r2SCAN+SOC gives KRb3Tl2I6 (C2, no. 5) (remark: doubtful: it includes the strain energy of another functional's geometry) a formation energy referenced to the Immm phases of K2TlI3 and Rb2TlI3 of 0.801 meV/atom.